* Cu4Mg4LaCa (P-1): PET-OMat-S (machine-learned potential) B0 47 GPa
* In5Ag2 (C2/m): WC (remark: doubtful: it includes the strain energy of another functional's geometry) enthalpy of formation 0.02 eV/atom